Simulation summary

| Compound | Space group | Method | Result | lab value |
|---|---|---|---|---|
| MgGeAs2 | I-42d, tetragonal | r²SCAN | Raman shift of the strongest line 110 cm⁻¹; area fraction of the most intense Raman line in per cent 25; absolute Raman scattering efficiency of the strongest line 2200 ×10⁻⁹ per cm per sr; spectrally integrated Raman efficiency (all bands) 8600 ×10⁻⁹ per cm per sr; average electronic permittivity εel 10.03 | - |
| Ruddlesden-Popper Sr2SnO4 | I4/mmm | r²SCAN | Raman shift of the strongest line 583 cm⁻¹; area fraction of the most intense Raman line in per cent 82; absolute Raman scattering efficiency of the strongest line 100 ×10⁻⁹ per cm per sr; spectrally integrated Raman efficiency (all bands) 120 ×10⁻⁹ per cm per sr; average electronic permittivity εel 3.63 | - |
| PdCa4O6 | R-3c, rhombohedral | r²SCAN | Raman shift of the strongest line 600 cm⁻¹; area fraction of the most intense Raman line in per cent 42; absolute Raman scattering efficiency of the strongest line 1200 ×10⁻⁹ per cm per sr; spectrally integrated Raman efficiency (all bands) 3000 ×10⁻⁹ per cm per sr; average electronic permittivity εel 4.67 | - |
| Ag3Ge5P6 | I-43m, cubic | r²SCAN | Raman shift of the strongest line 123 cm⁻¹; area fraction of the most intense Raman line in per cent 34; absolute Raman scattering efficiency of the strongest line 14000 ×10⁻⁹ per cm per sr; spectrally integrated Raman efficiency (all bands) 40000 ×10⁻⁹ per cm per sr; average electronic permittivity εel 15.73 | - |
| MoYN3 | C2/c, monoclinic | r²SCAN | Raman shift of the strongest line 971 cm⁻¹; area fraction of the most intense Raman line in per cent 36; absolute Raman scattering efficiency of the strongest line 3100 ×10⁻⁹ per cm per sr; spectrally integrated Raman efficiency (all bands) 8700 ×10⁻⁹ per cm per sr; average electronic permittivity εel 7.18 | - |
| IrSbS | Pca21 | r²SCAN | Raman shift of the strongest line 158 cm⁻¹; area fraction of the most intense Raman line in per cent 25; absolute Raman scattering efficiency of the strongest line 2700 ×10⁻⁹ per cm per sr; spectrally integrated Raman efficiency (all bands) 11000 ×10⁻⁹ per cm per sr; average electronic permittivity εel 14.31 | - |
| Ca2In2O5 | Ima2 | r²SCAN | Raman shift of the strongest line 633 cm⁻¹; area fraction of the most intense Raman line in per cent 37; absolute Raman scattering efficiency of the strongest line 160 ×10⁻⁹ per cm per sr; spectrally integrated Raman efficiency (all bands) 440 ×10⁻⁹ per cm per sr; average electronic permittivity εel 3.91 | - |
| Mg2InNbN4 | Pmn21 | r²SCAN | Raman shift of the strongest line 550 cm⁻¹; area fraction of the most intense Raman line in per cent 24; absolute Raman scattering efficiency of the strongest line 220 ×10⁻⁹ per cm per sr; spectrally integrated Raman efficiency (all bands) 940 ×10⁻⁹ per cm per sr; average electronic permittivity εel 5.45 | - |
| NbHoSr2O6 | P2_1/c, monoclinic | r²SCAN | Raman shift of the strongest line 788 cm⁻¹; area fraction of the most intense Raman line in per cent 34; absolute Raman scattering efficiency of the strongest line 110 ×10⁻⁹ per cm per sr; spectrally integrated Raman efficiency (all bands) 340 ×10⁻⁹ per cm per sr; average electronic permittivity εel 4.25 | - |
| MgS | R3m | r²SCAN | Raman shift of the strongest line 325 cm⁻¹; area fraction of the most intense Raman line in per cent 42; absolute Raman scattering efficiency of the strongest line 13 ×10⁻⁹ per cm per sr; spectrally integrated Raman efficiency (all bands) 32 ×10⁻⁹ per cm per sr; average electronic permittivity εel 3.76 | MgS (rock salt, Fm-3m): electronic permittivity = 5.1 |
| huntite-type YGa3B4O12 | - | r²SCAN | Raman shift of the strongest line 375 cm⁻¹; area fraction of the most intense Raman line in per cent 18; absolute Raman scattering efficiency of the strongest line 8.4 ×10⁻⁹ per cm per sr; spectrally integrated Raman efficiency (all bands) 45 ×10⁻⁹ per cm per sr; average electronic permittivity εel 3.33 | - |
| MoZnBa2N4 | Pmmn, orthorhombic | r²SCAN | Raman shift of the strongest line 900 cm⁻¹; area fraction of the most intense Raman line in per cent 24; absolute Raman scattering efficiency of the strongest line 660 ×10⁻⁹ per cm per sr; spectrally integrated Raman efficiency (all bands) 2800 ×10⁻⁹ per cm per sr; average electronic permittivity εel 5.98 | - |
| Bi2C3O9 | I2_13, cubic | r²SCAN | Raman shift of the strongest line 69 cm⁻¹; area fraction of the most intense Raman line in per cent 36; absolute Raman scattering efficiency of the strongest line 290 ×10⁻⁹ per cm per sr; spectrally integrated Raman efficiency (all bands) 790 ×10⁻⁹ per cm per sr; average electronic permittivity εel 3.36 | - |
| ZrW2O8 | P213 | r²SCAN | Raman shift of the strongest line 794 cm⁻¹; area fraction of the most intense Raman line in per cent 20; absolute Raman scattering efficiency of the strongest line 190 ×10⁻⁹ per cm per sr; spectrally integrated Raman efficiency (all bands) 950 ×10⁻⁹ per cm per sr; average electronic permittivity εel 3.38 | - |
| Ag2CuVTe4 | P-42m | r2SCAN+rVV10 and r2SCAN | Raman shift of the strongest line 153 cm⁻¹; area fraction of the most intense Raman line in per cent 50; absolute Raman scattering efficiency of the strongest line 13000 ×10⁻⁹ per cm per sr; spectrally integrated Raman efficiency (all bands) 27000 ×10⁻⁹ per cm per sr; average electronic permittivity εel 9.07 | - |
| ZnCu2Zr | Fm-3m, cubic | r²SCAN | Raman shift of the strongest line 138 cm⁻¹ | - |
| stibnite Sb2S3 | - | r2SCAN+rVV10 and r2SCAN | Raman shift of the strongest line 285 cm⁻¹; area fraction of the most intense Raman line in per cent 16; absolute Raman scattering efficiency of the strongest line 12000 ×10⁻⁹ per cm per sr; spectrally integrated Raman efficiency (all bands) 79000 ×10⁻⁹ per cm per sr; average electronic permittivity εel 11.14 | electronic permittivity = 7.2 (orthorhombic, in the basal plane) |
| LiReO2F4 | P-421m | r2SCAN+rVV10 and r2SCAN | Raman shift of the strongest line 1064 cm⁻¹; area fraction of the most intense Raman line in per cent 28; absolute Raman scattering efficiency of the strongest line 140 ×10⁻⁹ per cm per sr; spectrally integrated Raman efficiency (all bands) 510 ×10⁻⁹ per cm per sr; average electronic permittivity εel 2.63 | - |
| CsCN7 | P2_12_12_1, orthorhombic | r²SCAN | Raman shift of the strongest line 69 cm⁻¹; area fraction of the most intense Raman line in per cent 13; absolute Raman scattering efficiency of the strongest line 130 ×10⁻⁹ per cm per sr; spectrally integrated Raman efficiency (all bands) 1000 ×10⁻⁹ per cm per sr; average electronic permittivity εel 2.56 | - |
| Ga2Te2Se | Cc, monoclinic | r2SCAN+rVV10 and r2SCAN | Raman shift of the strongest line 123 cm⁻¹; area fraction of the most intense Raman line in per cent 52; absolute Raman scattering efficiency of the strongest line 12000 ×10⁻⁹ per cm per sr; spectrally integrated Raman efficiency (all bands) 24000 ×10⁻⁹ per cm per sr; average electronic permittivity εel 8.64 | - |
| La2SrF8 | Cm, monoclinic | r²SCAN | Raman shift of the strongest line 296 cm⁻¹; area fraction of the most intense Raman line in per cent 17; absolute Raman scattering efficiency of the strongest line 12 ×10⁻⁹ per cm per sr; spectrally integrated Raman efficiency (all bands) 68 ×10⁻⁹ per cm per sr; average electronic permittivity εel 2.45 | - |
| WZrCu6S8 | F-43m, cubic | r²SCAN | Raman shift of the strongest line 439 cm⁻¹; area fraction of the most intense Raman line in per cent 28; absolute Raman scattering efficiency of the strongest line 1400 ×10⁻⁹ per cm per sr; spectrally integrated Raman efficiency (all bands) 4900 ×10⁻⁹ per cm per sr; average electronic permittivity εel 6.14 | - |
| WBi2O6 | Pca2_1, orthorhombic | r²SCAN | Raman shift of the strongest line 801 cm⁻¹; area fraction of the most intense Raman line in per cent 13; absolute Raman scattering efficiency of the strongest line 510 ×10⁻⁹ per cm per sr; spectrally integrated Raman efficiency (all bands) 3900 ×10⁻⁹ per cm per sr; average electronic permittivity εel 5.68 | - |
| Zn2P2S7 | C2, monoclinic | r²SCAN | Raman shift of the strongest line 409 cm⁻¹; area fraction of the most intense Raman line in per cent 24; absolute Raman scattering efficiency of the strongest line 630 ×10⁻⁹ per cm per sr; spectrally integrated Raman efficiency (all bands) 2700 ×10⁻⁹ per cm per sr; average electronic permittivity εel 5.31 | - |
| demartinite (K2SiF6) | - | r²SCAN | Raman shift of the strongest line 649 cm⁻¹; area fraction of the most intense Raman line in per cent 64; absolute Raman scattering efficiency of the strongest line 15 ×10⁻⁹ per cm per sr; spectrally integrated Raman efficiency (all bands) 23 ×10⁻⁹ per cm per sr; average electronic permittivity εel 1.91 | - |
| SrCaHf2O6 | Imm2 | r²SCAN | Raman shift of the strongest line 105 cm⁻¹; area fraction of the most intense Raman line in per cent 20; absolute Raman scattering efficiency of the strongest line 37 ×10⁻⁹ per cm per sr; spectrally integrated Raman efficiency (all bands) 190 ×10⁻⁹ per cm per sr; average electronic permittivity εel 4.08 | - |
| LiZnSb | F-43m | r²SCAN | Raman shift of the strongest line 291 cm⁻¹; area fraction of the most intense Raman line in per cent 88; absolute Raman scattering efficiency of the strongest line 4900 ×10⁻⁹ per cm per sr; spectrally integrated Raman efficiency (all bands) 5600 ×10⁻⁹ per cm per sr; average electronic permittivity εel 12.46 | - |
| AgAuAl2O4 | P-6m2 | r²SCAN | Raman shift of the strongest line 713 cm⁻¹; area fraction of the most intense Raman line in per cent 82; absolute Raman scattering efficiency of the strongest line 610 ×10⁻⁹ per cm per sr; spectrally integrated Raman efficiency (all bands) 750 ×10⁻⁹ per cm per sr; average electronic permittivity εel 6.47 | - |
| Ag3AsS4 | Pmn21 | r²SCAN | Raman shift of the strongest line 349 cm⁻¹; area fraction of the most intense Raman line in per cent 62; absolute Raman scattering efficiency of the strongest line 30000 ×10⁻⁹ per cm per sr; spectrally integrated Raman efficiency (all bands) 48000 ×10⁻⁹ per cm per sr; average electronic permittivity εel 7.45 | - |
| Zn4P6ON12 | I-43m, cubic | r²SCAN | Raman shift of the strongest line 761 cm⁻¹; area fraction of the most intense Raman line in per cent 57; absolute Raman scattering efficiency of the strongest line 96 ×10⁻⁹ per cm per sr; spectrally integrated Raman efficiency (all bands) 170 ×10⁻⁹ per cm per sr; average electronic permittivity εel 4.14 | - |
| ZnAs2 | I4_122, tetragonal | r²SCAN | Raman shift of the strongest line 229 cm⁻¹; area fraction of the most intense Raman line in per cent 46; absolute Raman scattering efficiency of the strongest line 35000 ×10⁻⁹ per cm per sr; spectrally integrated Raman efficiency (all bands) 77000 ×10⁻⁹ per cm per sr; average electronic permittivity εel 14.28 | - |
| alpha-NbO2 | I4_1/a, tetragonal | r²SCAN | Raman shift of the strongest line 777 cm⁻¹; area fraction of the most intense Raman line in per cent 15; absolute Raman scattering efficiency of the strongest line 40000 ×10⁻⁹ per cm per sr; spectrally integrated Raman efficiency (all bands) 260000 ×10⁻⁹ per cm per sr; average electronic permittivity εel 9.74 | electronic permittivity = 7.2 (low-temperature phase (distorted rutile), in the basal plane, 298 K, IR reflectance oscillator fit) |